[r²SCAN molecular dynamics] clean Cu(110), recoil ejection of Cu from the surface, kick along the outward normal to the Cu atom, which has 11 Cu-Cu bonds to the surface and lies 1.14 Å below the highest atom, 0.72 nm² cell at 0 K, one trajectory after a recoil of 5.978 eV: copper height increase Δh at 13.75 fs = 0.58 angstrom, copper height increase Δh at 25.12 fs = 1.02 angstrom, copper height increase Δh at 39.34 fs = 1.56 angstrom, copper height increase Δh at 51.33 fs = 2.01 angstrom, copper height increase Δh at 66.21 fs = 2.55 angstrom, copper height increase Δh at 82.55 fs = 3.08 angstrom